Simulation summary

rutile GeO2, Y incorporated on the Ge sublattice (Y_Ge), charge +1, spin 1, about C2v symmetry, nucleus: Y with 8 O at 2.04 to 2.85 Å, part of the defect, 2.32 Å from the atom with the most spin by PBEsol on HSE06 geometries (remark: not a gapped ground state in this method) => spin-up minus spin-down electron count in the atom's Voronoi cell -0.008 electrons
monoclinic HfO2, Nb–Y defect pair (Nb_Hf–Y_Hf), charge +1, spin 1/2, about C1 symmetry, nucleus: Hf with 7 O at 2.06 to 2.18 Å, 2.16 Å from the atom with the most spin by PBEsol on HSE06 geometries => spin-up minus spin-down electron count in the atom's Voronoi cell -0.011 electrons
tetragonal rutile SnO2, Ag incorporated on the Sn sublattice (Ag_Sn), charge 0, spin 1/2, about C2h symmetry, nucleus: Ag with 6 O at 2.02 to 2.17 Å, part of the defect and with the most spin by PBEsol on HSE06 geometries => spin-up minus spin-down electron count in the atom's Voronoi cell 0.322 electrons
zinc-blende GaAs in F-43m, no. 216, Si–vacancy defect pair (Si_Ga–V_As), charge +1, spin 1/2, about Cs symmetry, nucleus: Ga with 3 As at 2.49 to 2.59 Å, 3.73 Å from the atom with the most spin, mean of 2 alike by HSE (remark: this charge is never the stable one) => spin-up minus spin-down electron count in the atom's Voronoi cell 0.047 electrons, net s-electron spin within the atom's projector augmented-wave sphere 0.017 electrons, integrated p spin density inside the atomic PAW sphere 0.016 electrons, atomic d spin population ρd (PAW sphere) 0.004 electrons
4H-SiC in P6_3mc, no. 186, Nb incorporated on the Si sublattice (Nb_Si), 4H polytype, charge 0, spin 1/2, on the quasi-cubic site of Si, about C1 symmetry, nucleus: Si with 4 C at 1.86 to 1.91 Å, 3.03 Å from the atom with the most spin by r2SCAN on HSE06 geometries (remark: not fully relaxed) => spin-up minus spin-down electron count in the atom's Voronoi cell 0.016 electrons
zinc-blende Si0.5Ge0.5, vanadium incorporated on the Si sublattice, an ordered alloy, charge -1, spin 1, about Td symmetry, nucleus: Si with 4 Ge at 2.39 to 2.40 Å, 7.87 Å from the atom with the most spin, mean of 12 alike by r2SCAN on HSE06 geometries => spin-up minus spin-down electron count in the atom's Voronoi cell -0.003 electrons
cubic MgO in Fm-3m, no. 225, Ag incorporated on the Mg sublattice (Ag_Mg), charge +1, spin 1, about Oh symmetry, nucleus: Ag with 6 O at 2.15 Å, part of the defect and with the most spin by r2SCAN on HSE06 geometries => spin-up minus spin-down electron count in the atom's Voronoi cell 0.753 electrons
diamond-cubic Ge in Fd-3m, In on Ge's site next to N on Ge's site, at the measured lattice, charge -1, spin 1/2, about C3v symmetry, nucleus: Ge with 4 Ge at 2.45 to 2.46 Å, 8.27 Å from the atom with the most spin, mean of 6 alike by r2SCAN on HSE06 geometries (remark: the cell is far too small for this state; sensitive to the k-mesh) => spin-up minus spin-down electron count in the atom's Voronoi cell 0.009 electrons